Computed values

compound; symmetry; method; elongation of the equilibrium crystal habit; particle flatness (Wulff model); percentage of total facet area from the dominant form in the equilibrium morphology [%]; Wulff-shape surface energy Σγ_hkl A_hkl/ΣA_hkl [J/m²]; energy of formation of a 5 nm nanocrystal [eV atom⁻¹]; sphericity Ψ of the equilibrium particle shape
Ca2RuO4; P2_1/c, no. 14; r²SCAN; 1.04; 1.165; 30; 1.14; -2.260; 0.91
Gd5N; R-3m, no. 166; r2SCAN+rVV10; 1; 1.17; 31; 1.061; -0.327; 0.93